| formula | space group | case | functional | remark | surface energy [J/m^2] | experimental value |
|---|---|---|---|---|---|---|
| rhombohedral Er$_{3}$Mn$_{2}$Co$_{7}$(10-14) surface | R-3m, #166 | - | r2SCAN | - | 1.85 | - |
| InGaN2 | I-42d | (001) surface | r2SCAN+rVV10 | may be polar | 2.50 | - |
| TlZrTe2 | P-3m1 | (10-12) surface | r2SCAN+rVV10 | - | 0.44 | - |
| tetragonal NbW$_{7}$(102) surface | P4/mmm, #123 | - | r2SCAN | - | 3.65 | - |
| monoclinic CuSi$_{2}$Sb$_{3}$(021) surface | Cc, #9 | - | r2SCAN | - | 0.63 | - |
| Sc3Si | P42/n | (001) surface | r2SCAN | - | 1.41 | - |
| orthorhombic Ag$_{2}$SiTe$_{3}$(112) surface | Imm2, #44 | - | r2SCAN+rVV10 | - | 0.35 | - |
| rhombohedral Y$_{18}$Cu$_{6}$TiSi$_{5}$S$_{42}$(01-12) surface | R3, #146 | - | r2SCAN | perhaps lowered by a distortion | 0.72 | - |
| δ-Pd$_{2}$Al$_{3}$(10-10) surface | P-3m1, #164 | - | r2SCAN | - | 1.57 | - |
| tetragonal CuNiMnO$_{4}$(211) surface | P4$_{1}$22, #91 | - | r2SCAN+U | may be polar | 1.37 | - |
| Nd8YCr7O24 | P-1 | (02-3) surface | r2SCAN+U | - | 1.44 | - |
| orthorhombic CrUO$_{4}$(101) surface | Pbcn, #60 | - | r2SCAN | - | 1.31 | - |
| ThNi2Al3 | P6/mmm | (10-10) surface, no spin | r2SCAN | - | 1.57 | - |
| SrSc2O2 | I4/mmm | (103) surface | r2SCAN+rVV10 | - | 0.80 | - |
| rhombohedral LiGdTe$_{2}$(10-14) surface | R-3m, #166 | - | r2SCAN+rVV10 | - | 0.48 | - |
| cubic TiV$_{2}$O$_{4}$(331) surface | Fd-3m, #227 | - | r2SCAN+rVV10 | - | 2.00 | - |
| tetragonal CaCu$_{4}$Al$_{8}$(101) surface | I4/mmm, #139 | - | r2SCAN | - | 1.22 | - |
| 8H-SiC | P63mc | (11-20) surface | r2SCAN+rVV10 | - | 3.35 | SiC (phase not stated): mean surface energy = 2.8 J/m² (ceramic) |
| Zr6C2O | Pnnm | (101) surface | r2SCAN | - | 2.13 | - |
| Ti2V2C3 | C2/m | (101) surface | r2SCAN | - | 2.31 | - |
| trigonal LaAl$_{2}$Ge$_{2}$(10-12) surface | P-3m1, #164 | - | r2SCAN | - | 0.77 | - |
| monoclinic V$_{2}$O$_{2}$(OH)$_{3}$(10-1) surface | Cm, #8 | - | r2SCAN+D4 | may be polar | 0.92 | - |
| Al(100) surface | - | - | r2SCAN | - | 1.09 | Al (Fm-3m): mean surface energy = 0.98 J/m² |
| orthorhombic Ca$_{23}$MgHf$_{4}$O$_{32}$(110) surface | Cmmm, #65 | - | r2SCAN | - | 0.83 | - |